Computed values

compound  space group  method  result
LaBO3  P-1  r²SCAN  electrons per atom (filled shells, La 5d) 1.1; band centre from the valence band top (filled shells, La 5d) -2.75 eV; electrons per atom (filled shells, La 4f) 0.2; band centre from the valence band top (filled shells, La 4f) -1.69 eV; electrons per atom (filled shells, B 2p) 1.0; band centre from the valence band top (filled shells, B 2p) -3.90 eV
PbAcPuO6  P-31c  r2SCAN+U  quadrupole coupling size (O) 3.20 MHz; highest NQR line (O) 0.956 MHz
Nb4Mo11B20  Immm  r²SCAN  mean Bader charge (Nb) 1.46 e; mean Bader charge (Mo) 0.77 e; mean Bader charge (B) -0.71 e
HfTiAl  P63/mmc  r²SCAN  resistivity times mean free path along worst axis 14.8 ×10⁻¹⁶ Ω m²